First-principles data

Compound & Symmetry & System & Method & ρph(77 K) from Ziman's formula (r2SCAN, with any SOC correction) [μΩ-cm] \\
\hline
Sc2SbTe & P63/mmc & - & the Boltzmann equation for a metal (r²SCAN, scaled by Ziman's formula, with PBEsol's spin-orbit correction) & 4.93 \\
Bi3Te4 & R-3m & - & the Boltzmann equation for a metal (r²SCAN, scaled by Ziman's formula, with PBEsol's spin-orbit correction) & 46.24 \\
PbTi3N2 & P63/mmc & - & the Boltzmann equation for a metal (r²SCAN, scaled by Ziman's formula, with PBEsol's spin-orbit correction) & 4.78 \\
ZrCuSn & Pnma & - & the Boltzmann equation for a metal (r²SCAN, scaled by Ziman's formula, with PBEsol's spin-orbit correction) & 5.61 \\
Sc4Bi3Te & Pmm2 & spin-orbit: if heavy & the Boltzmann equation for a metal (r²SCAN, scaled by Ziman's formula, with PBEsol's spin-orbit correction) & 4.00 \\
Ac3Cu2Si4 & C2/m & - & the Boltzmann equation for a metal (r²SCAN, scaled by Ziman's formula, with PBEsol's spin-orbit correction) & 8.01 \\
Ti5Re4Al & P4/m & spin-orbit: if heavy & the Boltzmann equation for a metal (r²SCAN, scaled by Ziman's formula, with PBEsol's spin-orbit correction) & 4.39 \\
Ta4SeS & P4mm & - & the Boltzmann equation for a metal (r²SCAN, scaled by Ziman's formula, with PBEsol's spin-orbit correction) & 22.85 \\